{"formula": "a regular Si-O bond near the interface of HfO2 on Si(001)", "case": "0.4 Å into the Si from interface 1, the upper (001) face of Si against HfO2, total charge 0, reaction: among the atoms of Si-O + HF, a step that breaks Si-O, Hf-O, O-Hf, O-H, Hf-F, Hf-O, O-Hf, Hf-O and Hf-F and forms Si-F, O-H, O-Hf, O-Hf, Hf-O, Hf-O and O-Hf", "xc": "r2SCAN meta-GGA", "remark": "one path at one site in one model; a more direct path may be much lower; may include a change elsewhere in the stack; not checked against measurements", "forward barrier [eV]": 2.57, "reverse barrier [eV]": 0.28}
{"formula": "threefold-coordinated As with a dangling bond (bonded to one Al, one Ga and one In) near the interface of Al2O3 on As-terminated (001) In0.5Ga0.5As", "case": "1.0 Å into the In0.5Ga0.5As from interface 2, the lower As-terminated (001) face of In0.5Ga0.5As against Al2O3, total charge 0, reaction: As• + H2O → As-OH + H", "xc": "r2SCAN+rVV10", "remark": "one path at one site in one model; a route with other bond changes is lower; the released atom ends up bonded, not free; an end point may not be fully relaxed; more than one step, with one saddle converged; the path dips below its start; HSE06 and r2SCAN have different tops; not checked against measurements", "forward barrier [eV]": 1.65}
{"formula": "N3≡Ga• dangling bond near the SiO2/GaN(1-100) interface", "case": "0.7 Å into the GaN from interface 2, total charge 0, reaction: Ga• + HF → Ga-F + H", "xc": "HSE06 hybrid DFT", "remark": "one path at one site in one model; an end point may not be fully relaxed; more than one step, with one saddle converged; not checked against measurements", "forward barrier [eV]": 1.64, "reverse barrier [eV]": 0.75}
{"formula": "dangling bond of Si3≡Si• type near the Si(001)/HfSiO4 interface", "case": "0.5 Å into the Si from interface 2, the lower (001) face of Si against HfSiO4, total charge 0, reaction: Si• + H2O → Si-OH + H", "xc": "r2SCAN meta-GGA", "remark": "one path at one site in one model; the released atom ends up bonded, not free; an end point may not be fully relaxed; more than one step, with one saddle converged; the path dips below its start; not checked against measurements", "forward barrier [eV]": 0.86}
{"formula": "near-interfacial oxygen vacancy in the Al2O3/Al0.25Ga0.75N(0001) system", "case": "1.1 Å into the amorphous Al2O3 from interface 2, the N face, (000-1), of Al0.25Ga0.75N against Al2O3, total charge +2, reaction: among the atoms of H in the O vacancy + H on a nearby anion, a step that breaks Al-O, Al-O, O-Al and O-H and forms O-H", "xc": "HSE06 hybrid DFT", "remark": "one path at one site in one model; a more direct path may be much lower; not checked against measurements", "forward barrier [eV]": 1.75, "reverse barrier [eV]": 2.09}
{"formula": "oxygen vacancy near the a-HfO2/a-SiO2 interface (model 2)", "case": "5.4 Å into the amorphous HfO2 from interface 1, total charge 0, reaction: among the atoms of the O vacancy + H2, a step that breaks Hf-H, Hf-H, Hf-H and Hf-O and forms Hf-H, Hf-H, Hf-O, Hf-H and Hf-O", "xc": "HISS", "remark": "one path at one site in one model; a more direct path may be much lower; not checked against measurements", "forward barrier [eV]": 1.24, "reverse barrier [eV]": 1.20}
{"formula": "normal Si-O bond in the near-interface region of SiO2 on Si-strained Si0.75Ge0.25(001)", "case": "0.8 Å into the amorphous SiO2 from interface 1, total charge 0, reaction: Si-O + H2O → Si-OH + H-O", "xc": "r2SCAN meta-GGA", "remark": "one path at one site in one model; the bonds that change differ from those named; not checked against measurements", "forward barrier [eV]": 2.08, "reverse barrier [eV]": 0.52, "reaction energy (final less initial state) [eV]": 1.57}